Calculated properties

1. clean Si0.5Ge0.5(001)-(2×1) with ain-plane = a_Si (ε = −2.0%), reaction Si2H6(g) → Si2H5* + H* (dissociative adsorption) at the two atoms of one dimer (bare Si and bare Si), slab model with a 2.36 nm² lateral cell: transition-state theory on RPBE//r2SCAN+rVV10 (remark: r2SCAN+rVV10 missed its lab check on barriers; one random arrangement of the alloy) log10 of the rate of crossing the barrier in s⁻¹ (from the gas at 1 Torr, per free site, 400 °C) -2.3, log10 of the rate of crossing the barrier in s⁻¹ (from the gas at 1 Torr, per free site, 600 °C) -1.5, log10 of the rate of crossing the barrier in s⁻¹ (from the gas at 1 Torr, per free site, 800 °C) -1.0, log10 of the rate of crossing the barrier in s⁻¹ (from the gas at 1 Torr, per free site, 1000 °C) -0.6
2. clean (11-20) surface of GaN, reaction GeH4(g) → GeH3* + H* (dissociative adsorption; GeH3 goes to the Ga atom and H to the N atom) at two bonded surface atoms (bare Ga and bare N), simulation box cross-sectional area: 1.14 nm2: transition-state theory on r2SCAN+rVV10 (remark: this method missed its lab check on barriers) log10 of the rate of crossing the barrier in s⁻¹ (from the gas at 1 Torr, per free site, 700 °C) 2.2, log10 of the rate of crossing the barrier in s⁻¹ (from the gas at 1 Torr, per free site, 900 °C) 2.5, log10 of the rate of crossing the barrier in s⁻¹ (from the gas at 1 Torr, per free site, 1100 °C) 2.6, log10 of the rate constant of crossing the barrier in s⁻¹ (from the adsorbed state, 700 °C) 9.3, log10 of the rate constant of crossing the barrier in s⁻¹ (from the adsorbed state, 900 °C) 9.8, log10 of the rate constant of crossing the barrier in s⁻¹ (from the adsorbed state, 1100 °C) 10.2
3. (2×1)-reconstructed Si(100) surface with each dimer atom capped by a single H, etch step (*Si)2(*SiH)SiCl + H2O(g) → (*Si)2SiCl(OH) + *SiH2 (H2O breaking the Si-Si dimer bond), simulation box with 1.18 nm² in-plane area: transition-state theory on HSE06-D3(BJ)//r2SCAN+rVV10 (remark: r2SCAN+rVV10 missed its lab check on barriers) log10 of the rate of crossing the barrier in s⁻¹ (from the gas at 1 Torr, per free site, 25 °C) -16.4, log10 of the rate of crossing the barrier in s⁻¹ (from the gas at 1 Torr, per free site, 250 °C) -8.4, log10 of the rate of crossing the barrier in s⁻¹ (from the gas at 1 Torr, per free site, 600 °C) -4.0, log10 of the rate constant of crossing the barrier in s⁻¹ (from the adsorbed state, 25 °C) -9.9, log10 of the rate constant of crossing the barrier in s⁻¹ (from the adsorbed state, 250 °C) -0.9
4. H/Si(001)-(2×1) with one subsurface P atom under the active site, reaction Ge2H6(g) + H* → GeH3* + GeH4(g) (exchange with a surface group; the two bonds swap partners) at a surface Si atom, slab model with a 2.36 nm² lateral cell: transition-state theory on HSE06-D3(BJ)//r2SCAN+rVV10 (remark: not checked against measurements; a lower path may exist; its electronic state is in doubt) log10 of the rate of crossing the barrier in s⁻¹ (from the gas at 1 Torr, per free site, 400 °C) -8.2, log10 of the rate of crossing the barrier in s⁻¹ (from the gas at 1 Torr, per free site, 600 °C) -5.5, log10 of the rate of crossing the barrier in s⁻¹ (from the gas at 1 Torr, per free site, 800 °C) -3.8, log10 of the rate of crossing the barrier in s⁻¹ (from the gas at 1 Torr, per free site, 1000 °C) -2.6, log10 of the rate constant of crossing the barrier in s⁻¹ (from the adsorbed state, 400 °C) -0.8, log10 of the rate constant of crossing the barrier in s⁻¹ (from the adsorbed state, 600 °C) 2.6
5. β-phase Si3N4(0001) with surface group densities of 6.0 nm⁻² (NH2) and 6.0 nm⁻² (NH), reaction N-AlCl2* + NH3 → N-AlCl(NH2)* + HCl (co-reactant's ligand exchange; following N-H* + AlCl3 → N-AlCl2* + HCl; the grafted Al is bonded to one N and two NH2 of the surface), slab model with a 1.50 nm² lateral cell: transition-state theory on ωB97M-V//r2SCAN+rVV10 (remark: r2SCAN+rVV10 missed its lab check on barriers; the products lie above the transition state) log10 of the rate of crossing the barrier in s⁻¹ (from the gas at 1 Torr, per free site, 100 °C) -3.3, log10 of the rate of crossing the barrier in s⁻¹ (from the gas at 1 Torr, per free site, 200 °C) -2.1, log10 of the rate of crossing the barrier in s⁻¹ (from the gas at 1 Torr, per free site, 300 °C) -1.3, log10 of the rate of crossing the barrier in s⁻¹ (from the gas at 1 Torr, per free site, 400 °C) -0.7, log10 of the rate constant of crossing the barrier in s⁻¹ (from an intermediate, 100 °C) 2.0, log10 of the rate constant of crossing the barrier in s⁻¹ (from an intermediate, 200 °C) 4.2
6. amorphous SiO2 with 4.1 OH per nm², reaction O-Si(nPr)(OMe)2* + H2O → O-Si(nPr)(OH)(OMe)* + MeOH (co-reactant's ligand exchange; following O-H* + Si(nPr)(OMe)3 → O-Si(nPr)(OMe)2* + MeOH; the grafted Si is bonded to one O of the surface), 1.45 nm² cell: transition-state theory on RPBE//r2SCAN+rVV10 (remark: r2SCAN+rVV10 missed its lab check on barriers; one patch of a glass that a learned potential made) log10 of the rate of crossing the barrier in s⁻¹ (from the gas at 1 Torr, per free site, 100 °C) -16.9, log10 of the rate of crossing the barrier in s⁻¹ (from the gas at 1 Torr, per free site, 200 °C) -13.1, log10 of the rate of crossing the barrier in s⁻¹ (from the gas at 1 Torr, per free site, 300 °C) -10.6, log10 of the rate of crossing the barrier in s⁻¹ (from the gas at 1 Torr, per free site, 400 °C) -8.8
7. bare anatase TiO2(101), etch step *Ti + *OH + HBr(g) → *Ti-Br + H2O(g) (HBr turning OH into H2O; once the site has reacted with 1 HBr), 1.16 nm² cell: transition-state theory on HSE06-D3(BJ)//r2SCAN+rVV10 (remark: not checked against measurements; the barrier may be largely the molecule's release from another site; the products lie above the transition state) log10 of the rate of crossing the barrier in s⁻¹ (from the gas at 1 Torr, per free site, 250 °C) 4.7, log10 of the rate of crossing the barrier in s⁻¹ (from the gas at 1 Torr, per free site, 600 °C) 4.0, log10 of the rate constant of crossing the barrier in s⁻¹ (from the adsorbed state, 25 °C) 3.4, log10 of the rate constant of crossing the barrier in s⁻¹ (from the adsorbed state, 250 °C) 7.6, log10 of the rate constant of crossing the barrier in s⁻¹ (from the adsorbed state, 600 °C) 9.8
8. otherwise H-covered 4H-SiC(000-1) with bilayer steps, reaction SiH4(g) → SiH3* + H* (dissociative adsorption; SiH3 goes to the C atom and H to the Si atom) at an atom of a step's edge and a top atom bonded to it (bare Si and bare C), 2.62 nm² cell: transition-state theory on ωB97M-V//r2SCAN+rVV10 (remark: r2SCAN+rVV10 missed its lab check on barriers) log10 of the rate of crossing the barrier in s⁻¹ (from the gas at 1 Torr, per free site, 1100 °C) 2.9, log10 of the rate of crossing the barrier in s⁻¹ (from the gas at 1 Torr, per free site, 1350 °C) 3.0, log10 of the rate of crossing the barrier in s⁻¹ (from the gas at 1 Torr, per free site, 1600 °C) 3.0, log10 of the rate constant of crossing the barrier in s⁻¹ (from the adsorbed state, 1100 °C) 10.5
9. hydroxylated monoclinic HfO2(-111), with 2.3 terminal OH and 2.3 bridging OH per nm², reaction O-Hf(OMe)3* + H2O → O-Hf(OH)(OMe)2* + MeOH (co-reactant's ligand exchange; following O-H* + Hf(OMe)4 → O-Hf(OMe)3* + MeOH; the grafted Hf is bonded to two O of the surface), 1.31 nm² cell: transition-state theory on HSE06-D3(BJ)//r2SCAN+rVV10 (remark: r2SCAN+rVV10 missed its lab check on barriers; the barrier may be largely the molecule's release from another site; the products lie above the transition state) log10 of the rate of crossing the barrier in s⁻¹ (from the gas at 1 Torr, per free site, 300 °C) 3.4, log10 of the rate of crossing the barrier in s⁻¹ (from the gas at 1 Torr, per free site, 400 °C) 3.2, log10 of the rate constant of crossing the barrier in s⁻¹ (from the adsorbed state, 100 °C) -0.2, log10 of the rate constant of crossing the barrier in s⁻¹ (from the adsorbed state, 200 °C) 2.6, log10 of the rate constant of crossing the barrier in s⁻¹ (from the adsorbed state, 300 °C) 4.5, log10 of the rate constant of crossing the barrier in s⁻¹ (from the adsorbed state, 400 °C) 5.8
10. (10-14) facet of MgCl2, ligand transfer Cl* + HCOOH → HCOO* + HCl, which hands HCOO to a top Mg atom (originally bonded to 5 Cl), periodic surface cell, 1.56 nm² in area: transition-state theory on HSE06-D3(BJ)//r2SCAN+rVV10 (remark: r2SCAN+rVV10 missed its lab check on barriers; a lower path may exist; the products lie above the transition state) log10 of the rate of crossing the barrier in s⁻¹ (from the gas at 1 Torr, per free site, 150 °C) 3.6, log10 of the rate of crossing the barrier in s⁻¹ (from the gas at 1 Torr, per free site, 250 °C) 3.1, log10 of the rate of crossing the barrier in s⁻¹ (from the gas at 1 Torr, per free site, 350 °C) 2.8, log10 of the rate constant of crossing the barrier in s⁻¹ (from the adsorbed state, 150 °C) 3.9, log10 of the rate constant of crossing the barrier in s⁻¹ (from the adsorbed state, 250 °C) 5.6, log10 of the rate constant of crossing the barrier in s⁻¹ (from the adsorbed state, 350 °C) 6.7
11. (0001) facet of LaF3, ligand transfer F* + SiCl4 → Cl* + SiFCl3, which hands Cl to a top La atom (originally bonded to 9 F; already with 1 Cl in place of as many F), periodic surface cell, 1.33 nm² in area: transition-state theory on RPBE//r2SCAN+rVV10 (remark: r2SCAN+rVV10 missed its lab check on barriers; other bonds change too; the barrier may be largely the molecule's release from another site) log10 of the rate of crossing the barrier in s⁻¹ (from the gas at 1 Torr, per free site, 150 °C) -14.3, log10 of the rate of crossing the barrier in s⁻¹ (from the gas at 1 Torr, per free site, 250 °C) -11.3, log10 of the rate of crossing the barrier in s⁻¹ (from the gas at 1 Torr, per free site, 350 °C) -9.3